First-principles data

crystal  space group  case  method  remark  result  experimental value
MgSb2O6  P42/mnm  (100) surface, 7.1 Å film  DFT (r2SCAN)  -  surface energy γ 1.51 J/m2  -
AlV  P-6m2, hexagonal  -  PET-OMAD-S (machine-learned potential)  -  E<sub>form</sub> -0.12 eV/atom  -
NbOBrI  C2, monoclinic  -  MACE-MPA-0+D3(BJ) (machine-learned potential)  -  polycrystalline shear modulus in the Voigt-Reuss-Hill approximation 11.40 GPa; VRH-averaged elastic modulus E 28.77 GPa; ν<sub>VRH</sub> 0.262  -
Ti<sub>3</sub>MoAl<sub>8</sub>  Amm2, orthorhombic  neutral vacancy on the Ti sublattice (V<sub>Ti</sub>) (site 3 of 3), 36-atom supercell  optB88-vdW  -  D(E) averaged from about 0.4 eV below to about 0.4 eV above E<sub>F</sub> 0.511 states/eV per atom  -
Ta<sub>2</sub>NbP<sub>3</sub>  C2, monoclinic  -  DFT-PBEsol  -  D(E) averaged from about 0.4 eV below to about 0.4 eV above E<sub>F</sub> 0.214 states/eV per atom  -
SiC  P-6m2, hexagonal  (11-20) face, 9.3 Å thick layer  vdW-DF  doubtful: it includes the strain energy of another functional's geometry  surface energy γ 1.86 J/m2  SiC (phase not stated): mean surface energy 2.8 J/m² (ceramic)
scheelite-type NaO<sub>4</sub>I  I4<sub>1</sub>/a, tetragonal  (0 0 1) face, 5.7 Å thick layer  DFT (LDA)  -  surface energy γ 0.34 J/m2  -
SbNbCl<sub>8</sub>  P2, monoclinic  -  HSE06@PBE  -  theoretical bandgap energy 2.58 eV  -